Simulation summary

crystal; symmetry; case; theory; remark; result
orthorhombic Rh2Ni2Mg3In; Fmmm; (100)-plane biaxial strain: -3%; DFT-r2SCAN; without LO-TO splitting; highest-frequency Γ mode without LO–TO splitting 366 cm^-1
Cd3Mg2SSe4; R3m; -; DFT-r2SCAN; -; volume per atom 27.1 A^3/atom
rhombohedral VMo2CrO6; R3; P = 6 GPa; DFT-PBEsol; -; lowest ω_opt(Γ) (< 0 if imaginary) 228.3 cm^-1
MnP-type WP; -; (010)-plane biaxial strain: +2%; DFT-r2SCAN; -; "DOS near EF (about ±0.2 eV) 0.424 states/eV per atom; E_strained − E_unstrained 17.59 meV atom⁻¹; mean in-plane stress σ∥ (positive = tensile) 9.310 GPa"